According to LAK, Ge2Sn3C3 [Pm] (+1.5% uniaxial strain along [100]) has a D(E) averaged from about 0.2 eV below to about 0.2 eV above EF of 0.036 states/eV per atom, a strain energy of 1.725 meV per atom and a uniaxial normal stress (compression negative) of 1.976 GPa.
At the LDA level, Rh3Cd2In [P4/mmm, #123] shows a calculated energy band gap of 0.0 eV.
At the vdW-DF2 level, VPtSe3Te [Pm, #6] (remark: doubtful: it includes the strain energy of another functional's geometry) shows an enthalpy of formation of -0.3 eV atom⁻¹.
According to PET-OMat-S (machine-learned potential), Sr2V2O7 [C2/m] has a bulk modulus B of 61 GPa.
At the HSE06 level, Hf6ZnBi2 [P-62m, #189] shows a mean atomic volume of 22 Å3/atom.
At the HSE06 level, CoCu2In4 [R-3m, #166] (remark: doubtful) shows a mean atomic volume of 19 Å3/atom.
According to PET-OMat-S (machine-learned potential), hexagonal La2O3 [P-3m1, #164] (biaxial ε∥ = +2%, (11-20) plane) has a strain energy of 5.833 meV per atom and an average in-plane normal stress (+ tensile, − compressive) of 2.754 GPa.
At the LDA level, TiRhCuSn [F-43m, #216] shows a mean atomic volume of 15 Å3/atom.
At the rVV10 level, Kr [Im-3m] shows a mean atomic volume of 43 Å3/atom.
According to PET-MAD-S 1.6 (machine-learned potential), K2CaTiSe4 [P2/m, #10] (remark: without LO-TO splitting) has a highest Γ-point phonon frequency of 258 cm-1.
According to SOGGA11, FeCl4 [I-42m, #121] has a magnetization M of 0.8 μ_B/atom.
At the LDA level, V5In4 [I4/mmm, #139] shows a D(E) averaged from about 0.2 eV below to about 0.2 eV above EF of 0.668 states/eV per atom.